Computed values

DD-PBE0 run on fluorine incorporated in place of oxygen in an amorphous InGaZnO₄ network quenched at 270 kelvin per picosecond, at an O site originally bonded to Ga at 1.88 Å, In at 2.18 Å, Ga at 2.22 Å, In at 2.30 Å, Fermi level at the conduction band minimum, against ½F2 and ½O2 (remark: a learned potential made the glass; not checked against measurements; one site in one model; may include the glass's own relaxation; includes a lasting rearrangement of the glass) finished: formation energy (charge -1) = -0.89 eV
optB88-vdW//rev-vdW-DF2 run on CH₃O adsorbed on Rh(211) already carrying 9.4 CO adsorbates per square nanometre, 1.07 nm² cell (remark: the same calculation in rev-vdW-DF2 missed its lab check on clean surfaces) finished: formation energy (against CH4(g), H2O(g) and H2(g)) = 0.95 eV, change in adsorption energy from the clean surface (positive if weaker) = 0.64 eV
r2SCAN+rVV10//rev-vdW-DF2 run on AlH(CH₃) on the Al/Ir-terminated (110) surface of IrAl at an initial Cl coverage of 7.8 atoms nm⁻², 1.02 nm² cell (remark: the same calculation in rev-vdW-DF2 missed its lab check on clean surfaces; the layer rearranges into a higher form than its reference, and a lower one may exist) finished: formation energy (against Al(s) and CH4(g)) = -1.87 eV
r2SCAN+rVV10//rev-vdW-DF2 run on CH₃CCHCCH(ads) on NiAl(100) with Al termination (remark: the same calculation in rev-vdW-DF2 missed its lab check) finished: formation energy (against CH4(g) and H2(g)) = 5.03 eV